Computed values

r2SCAN run on orthorhombic Ti2AlSi3 in Amm2, #38 finished: ρ_calc = 3.94 g cm⁻³, E_hull (compound itself excluded from the hull) = 7 meV atom⁻¹, atomization energy per atom = 5.05 eV/atom, DOS at the Fermi level = 0.33 per eV per atom
r2SCAN run on orthorhombic iron monoboride in Cmcm, #63 finished: ρ_calc = 6.87 g cm⁻³, E_hull (compound itself excluded from the hull) = -51 meV atom⁻¹, atomization energy per atom = 5.69 eV/atom, DOS at the Fermi level = 0.46 per eV per atom; vs experimental value: FeB (Pnma): density = 6.75 g/cm³
r2SCAN run on trigonal CaZn2N2 in P-3m1, #164 finished: ρ_calc = 5.39 g cm⁻³, E_hull (compound itself excluded from the hull) = -95 meV atom⁻¹, atomization energy per atom = 3.47 eV/atom
HSE06 run on tetragonal LiMg6CrO8 in P4/mmm, #123 finished: ρ_calc = 3.78 g cm⁻³, E_hull (compound itself excluded from the hull) = 52 meV atom⁻¹
r2SCAN+U run on monoclinic Ba2V3O9 in Cc, #9 finished: ρ_calc = 4.72 g cm⁻³, E_hull (compound itself excluded from the hull) = -6 meV atom⁻¹
r2SCAN+rVV10 run on FeRhSb6 in C2/m finished: ρ_calc = 7.55 g cm⁻³, E_hull (compound itself excluded from the hull) = 23 meV atom⁻¹, atomization energy per atom = 3.64 eV/atom, DOS at the Fermi level = 0.05 per eV per atom
r2SCAN+rVV10 run on orthorhombic Rb3NbTe2Se2 in Pnma, #62 finished: ρ_calc = 4.14 g cm⁻³, E_hull (compound itself excluded from the hull) = -3 meV atom⁻¹, atomization energy per atom = 3.63 eV/atom
r2SCAN run on LaAu2Ga2 in P4/nmm finished: ρ_calc = 10.72 g cm⁻³, E_hull (compound itself excluded from the hull) = -20 meV atom⁻¹, atomization energy per atom = 4.05 eV/atom, DOS at the Fermi level = 0.54 per eV per atom
r2SCAN run on Na3VO3S in R3c finished: ρ_calc = 2.62 g cm⁻³, E_hull (compound itself excluded from the hull) = -7 meV atom⁻¹, atomization energy per atom = 4.52 eV/atom
r2SCAN run on tetragonal Ti2MoIn in P4/mmm, #123 finished: ρ_calc = 7.31 g cm⁻³, E_hull (compound itself excluded from the hull) = -90 meV atom⁻¹, atomization energy per atom = 4.63 eV/atom, DOS at the Fermi level = 0.66 per eV per atom
r2SCAN run on cubic NdNiSb in F-43m, #216 finished: ρ_calc = 7.90 g cm⁻³, E_hull (compound itself excluded from the hull) = 27 meV atom⁻¹
r2SCAN run on orthorhombic HfGaGe in Cmcm, #63 finished: ρ_calc = 10.06 g cm⁻³, E_hull (compound itself excluded from the hull) = 19 meV atom⁻¹, atomization energy per atom = 4.85 eV/atom, DOS at the Fermi level = 0.36 per eV per atom